Calculated properties

formula  symmetry  case  theory  remark  surface energy per unit area [J/m^2]
Li4BaBi2  R-3m, rhombohedral  (10-11) surface plane, film thickness 12.4 Å  DFT (r2SCAN)  -  0.43
BaMnFeP2  I-4m2, tetragonal  (100) surface plane, film thickness 5.7 Å  hybrid DFT (HSE06)  doubtful: it includes the strain energy of another functional's geometry  1.01
Ru5AuGa6  Immm, orthorhombic  (001) surface plane, film thickness 19.1 Å  DFT (r2SCAN)  -  1.86
Pb2Sn2SeTe3  C2/m  (100) surface, 14.5 Å film  DFT (PBEsol)  -  0.43
Zr4PtZn  C2/m, monoclinic  (100) surface plane, film thickness 10.9 Å  PET-OMAD-S (machine-learned potential)  -  1.99
Y3IrAg2  P-3m1, trigonal  (10-10) surface plane, film thickness 8.6 Å  DFT (PBEsol)  -  1.21
D019 MoIr3  -  (10-10) surface plane, film thickness 14.2 Å  PET-MAD-S 1.6 (machine-learned potential)  -  3.12
CoAg2Al2  R3m  (11-20) surface, 7.0 Å film  DFT (PBEsol)  -  1.22
ordered Al0.8Ga0.2P0.6As0.4  Cm, monoclinic  (010) surface plane, film thickness 7.8 Å  hybrid DFT (HSE06)  -  0.88
Ti2WAl  P4/mmm, tetragonal  (110) surface plane, film thickness 11.4 Å  r2SCAN+rVV10  -  2.65
Ti5Ru4Al  P4/mmm, tetragonal  (110) surface plane, film thickness 8.7 Å  DFT (r2SCAN)  -  2.44
BaCaCdAsBi  Cmc21  (010) surface, 9.3 Å film  PET-OMAD-S (machine-learned potential)  -  0.43
Co3AuSn2  P-3m1, trigonal  (10-10) surface plane, film thickness 7.5 Å  r2SCAN+rVV10  doubtful: it includes the strain energy of another functional's geometry  1.12
Cs2PdH4  P42/mnm, tetragonal  (100) surface plane, film thickness 15.3 Å  DFT (PBEsol)  -  0.17
cubic Ca2Sn  Fm-3m, cubic  (311) surface plane, film thickness 11.3 Å  DFT (PBEsol)  -  0.99
ordered Mg0.5Cd0.5O  Pmmn, orthorhombic  (100) surface plane, film thickness 9.4 Å  DFT (PBEsol)  -  1.66